DFT results

HSE06 gives the neutral Al self-interstitial (Al_i) in rhombohedral Al7P5As2 (R3m, No. 160) (calculated in a cell of 56 atoms) (remark: doubtful) a total magnetic moment per cell of 0.500 Bohr magnetons and a maximum local spin moment of 0.091 Bohr magnetons.

r2SCAN+D3(BJ) gives a two-dimensional structure of monoclinic InSbTe3 (P2/m, No. 10) (2-layer) a cleaving energy of 0.3 J/m².

BEEF-vdW predicts that a Pt substitutional on Co (Pt_Co) in tetragonal Cu4Ni3Co (P-4m2, No. 115) (1/4 substitution) has an average DOS within approximately ±0.4 eV of the Fermi level of 1.026 states/eV per atom, a spin polarization near the Fermi level of -50.10 %, a total magnetic moment per cell of 9.1 Bohr magnetons and a maximum local spin moment of 1.663 Bohr magnetons.

r2SCAN predicts that a Zn substitutional on Sb (Zn_Sb) (site 3 of 3) in trigonal ScGeSb3Te7 (P3m1, No. 156) (1/9 substitution) (remark: doubtful: the moment doesn't fit the electron count, so bands are partly filled on this k-mesh) has a total magnetic moment per cell of 0.556 Bohr magnetons and a maximum local spin moment of 0.100 Bohr magnetons.

PBEsol gives neutral antisite Ge on the Te sublattice (Ge_Te) (3-fold site) in triclinic SnGe4Se3Te2 (P1, No. 1) (calculated in a cell of 30 atoms) a calculated widest band gap in the vicinity of the Fermi level of 0.259 eV and a calculated HOMO-LUMO energy gap ΔEHL of 0.000 eV.

HSE06+D3 predicts that monoclinic ZrHfS4 (C2/m, No. 12) has a calculated bandgap energy of 1.9 eV.

HSE06 gives a (110) film of Sr4Mg3Ag (about 11 Å thick (on the ordered crystal's own axes), with Eu for the outermost Sr) a vacuum work function of 2.8 eV.

PBEsol gives orthorhombic Ga3NiMg2 (Cmcm, No. 63) a ΔHf of -0.3 eV per atom.

r2SCAN predicts that tetragonal Co2SrSb2(101) (I4/mmm, No. 139) (4.0-Å-thick slab) (remark: doubtful) has a magnetic moment of 0.8 μ_B/atom.

SevenNet-l3i5 (machine-learned potential) predicts that orthorhombic Ga5MnSc6(001) (Immm, No. 71) (20.8-Å-thick slab) has an E_surf of 0.8 J/m².

OFR2 predicts that monoclinic Cu10Ag4PtNi (Pm, No. 6) has an average DOS within approximately ±0.4 eV of the Fermi level of 0.399 states/eV per atom.

r2SCAN predicts that a neutral vacant Mg site (Va_Mg) in tetragonal Ga4V2Mg (I4/mmm, No. 139) (calculated in a cell of 28 atoms) has a mean outward relaxation of the nearest neighbours around the defect of -0.370 angstrom and a greatest distance moved by any host atom of 0.370 angstrom.

BLYP gives an Ag substitutional on Y (Ag_Y) in monoclinic yttrium niobate (1/8 substitution) (remark: doubtful: it includes the strain energy of another functional's geometry) a substitution energy E_sub of 12.0 eV.

PBEsol predicts that SrAgCu2Sb2 (P-3m1) has an average DOS within approximately ±0.2 eV of the Fermi level of 0.454 states/eV per atom, a G_VRH of 17.02 GPa, a Young's modulus (Voigt–Reuss–Hill average) of 46.88 GPa, an elastic constant C11 of 122.5 GPa, an elastic constant C12 of 62.88 GPa and an elastic constant C13 of 41.15 GPa.

vdW-DF-cx gives a neutral vacant Si site (Va_Si) in monoclinic Hg4SiSe6 (Cc, No. 9) (44-atom supercell, referenced to the pure elements) (remark: doubtful: it includes the strain energy of another functional's geometry) a ΔEf of 3.2 eV.

mBEEF gives cubic ZnNiRuSc (F-43m, No. 216) an average DOS within approximately ±0.4 eV of the Fermi level of 0.614 states/eV per atom.